DFT results

Task: estimate the HSE06 result for Ag2 Ga2 Ge1 O6 (C2/m).
Answer: max. Γ phonon freq. (computed cell) 678.5 cm^-1